Calculated properties

* O in-diffusion at C49-TiSi2(021) with Si termination, axes a < c < b, 1.2 O atoms/nm², from its most stable site up to 2.37 Å deep to that 2.37 to 4.73 Å deep: RPBE + harmonic transition-state theory on rescaled rev-vdW-DF2 geometries and vibrations (remark: not checked against measurements; the real surface would probably be partly covered by its own adatoms; metastable, as a structure with a displaced host atom lies lower) log10 of the rate coefficient in 1/s at 200 °C 2.2, log10 of the rate coefficient in 1/s at 300 °C 4.1, log10 of the rate coefficient in 1/s at 400 °C 5.4
* H penetration into stepped Rh(211), the most weakly bound atom of an adsorbed layer of 15.5 H atoms/nm² (11 per cell), with the others left on the surface, from its most stable site up to 2.15 Å deep to that 2.15 to 4.3 Å deep, no tunneling: rev-vdW-DF2 + harmonic transition-state theory (remark: not checked against measurements) log10 of the rate coefficient in 1/s at 200 °C 7.4, log10 of the rate coefficient in 1/s at 300 °C 8.3, log10 of the rate coefficient in 1/s at 400 °C 9.0
* amorphous SiCN:H with a hydrogen content of 21 at.% (simulation cell Si46N32C26H28), reaction Si-C + H2 → Si-H + H-C of one molecule with one Si-C bond, at one 2.03 Å bond picked for a low transition state, with the attacked Si bonded to 2 N and 2 C, and the leaving C to 4 Si at angles of 112°, 121° and 131° to the bond: transition-state theory on r2SCAN+rVV10 (remark: not checked against measurements; the glass is a bond-switching model; other bonds change too; this glass's gap and easiest reactions may be those of defects; no tunnelling or back reaction) log10 of the reaction rate constant k in s⁻¹ at 400 °C, starting from the molecular precursor state beside the bond 2.1, base-10 logarithm of the per-bond reaction rate in s⁻¹ under equilibrium with the gas phase (p = 1 bar, T = 400 °C) -4.3, log10 of the reaction rate constant k in s⁻¹ at 900 °C, starting from the molecular precursor state beside the bond 6.1, base-10 logarithm of the per-bond reaction rate in s⁻¹ under equilibrium with the gas phase (p = 1 bar, T = 900 °C) 0.3
* outward diffusion of N at the ferromagnetic Co(0001) surface, the most weakly bound atom of an adsorbed layer of 10.5 N atoms/nm² (5 per cell), with the others left on the surface, from its most stable site 2.15 to 4.3 Å deep to that up to 2.15 Å deep: BEEF-vdW + harmonic transition-state theory on rescaled rev-vdW-DF2 geometries and vibrations (remark: not checked against measurements) log10 of the rate coefficient in 1/s at 200 °C 0.1, log10 of the rate coefficient in 1/s at 300 °C 2.3, log10 of the rate coefficient in 1/s at 400 °C 3.9
* B penetration into Ru(10-10), 1.4 B atoms/nm², from its most stable site on the surface to that up to 2.15 Å deep: r2SCAN+rVV10 + harmonic transition-state theory on rescaled rev-vdW-DF2 geometries and vibrations (remark: not checked against measurements) log10 of the rate coefficient in 1/s at 200 °C -3.7, log10 of the rate coefficient in 1/s at 300 °C -0.8, log10 of the rate coefficient in 1/s at 400 °C 1.2
* WO3 (amorphous), reaction W-O + NH3 → W-NH2 + H-O of one molecule with one W-O bond, at one 1.69 Å bond picked as typical, with the attacked W bonded to 6 O, and the leaving O to 1 W: transition-state theory on r2SCAN+rVV10 (remark: not checked against measurements; a learned potential made the glass; other bonds change too; its cells are open ones, with large voids; may be several orders of magnitude too high; the search is unsure in glasses with a metal; includes the molecule's move from another atom, where it may react more easily; the attacked bond doesn't fully break; no tunnelling or back reaction) log10 of the reaction rate constant k in s⁻¹ at 25 °C, starting from the molecular precursor state beside the bond -22.3